Computed values

When the Cr_Si defect in β-Si3N4 (charge -1, spin 3/2, about Cs symmetry, nucleus: N with 2 Si at 1.70 Å and 1 Cr at 1.89 Å, 1.89 Å from the atom with the most spin) is calculated with r2SCAN on HSE06 geometries, the ¹⁴N NQCC is -1.53 MHz and the N↑ − N↓ in the atom's Voronoi cell is 0.031 electrons.

When the Va_Si–Va_O pair in Si2N2O (space group Cmc21) (charge -1, spin 1/2, about C1 symmetry, nucleus: N with 2 Si at 1.63 Å, 3.05 Å from the atom with the most spin) is calculated with PBEsol on HSE06 geometries (remark: the sign means little, as η is near 1), the ¹⁴N NQCC is 0.77 MHz.

We ran r2SCAN on HSE06 geometries on the N_Al defect in AlN (charge +3, spin 1/2, about Cs symmetry, nucleus: N with 3 N at 1.31 to 1.38 Å, part of the defect, 2.82 Å from the atom with the most spin) and found that its ¹⁴N NQCC is -0.60 MHz and its N↑ − N↓ in the atom's Voronoi cell is 0.011 electrons.